Simulation summary

Q: What does r2SCAN+rVV10 give for MoF6(ads) on freestanding ML-WSe2 (coverage 0.66 per nm², intact) (remark: the gap nearly closes, so it's sensitive to the cell and method)?
A: The shortest nonbonded distance from adsorbate F to surface Se is 3.28 Å and the largest change in Mo-F bond length on adsorption is 0.017 Å.